[r2SCAN] lithium lutetium oxide LiLuO2 (I41/amd, tetragonal), neutral V_Li defect: change of the net moment by a vacancy = 0.00 μB